Simulation summary

When Cu3Au-type PtCu3 (+1.2% biaxial strain in the (001) plane) is calculated with DFT (PBEsol), the DOS within ~0.2 eV of E_F is 0.473 states/eV per atom, the E(ε) − E(0) is 1.598 meV/atom and the average in-plane normal stress (+ tensile, − compressive) is 1.847 GPa. We ran PET-MAD-S 1.6 (machine-learned potential) on tetragonal TaSc2Ru3 (P4/mmm) (on the lattice of TaTi2Ru3) and found that its min. optical phonon freq. at Γ (imag. as negative) is 94.55 1/cm. When rhombohedral KInCl3 (R3) (+1% biaxial strain in the (0001) plane) is calculated with r2SCAN meta-GGA (remark: without LO-TO splitting), the ω_max(Γ) is 259 1/cm. When tetragonal NbAu2Ag (P4/mmm) is calculated with DFT (PBEsol), the DOS within ~0.2 eV of E_F is 0.617 states/eV per atom, the average v_F is 5.453 10⁵ m/s, the G_H is 48.88 GPa, the Young's modulus E in the Hill approximation is 133.4 GPa, the C11 is 218.0 GPa and the C12 is 122.0 GPa. When cubic ZrWV4 (F-43m) is calculated with MACE-MPA-0 (machine-learned potential), the B_0 is 194 GPa. We ran DFT (PBEsol) on hexagonal YNi2Zn (P63/mmc) and found that its B_0 is 99 GPa. When GaAlPBi (P-4m2) is calculated with HSE06 hybrid DFT (remark: doubtful: it includes the strain energy of another functional's geometry), the formation energy from the elements is -0.21 eV atom⁻¹. When trigonal Sn3Ge4C (P3m1) (at 6 GPa) is calculated with HSE06 hybrid DFT, the DOS within ~0.2 eV of E_F is 0.083 states/eV per atom.